{"formula": "BCl3 adsorbed on bare MgO(100)", "case": "coverage 0.71 per nm², intact", "xc": "r2SCAN+rVV10", "remark": "a bond of the surface opens", "shortest Cl-Mg bond length between adsorbate and surface [Å]": 2.49, "shortest B-O bond length between adsorbate and surface [Å]": 1.42, "largest change in boron-chlorine bond length on adsorption [Å]": 0.183}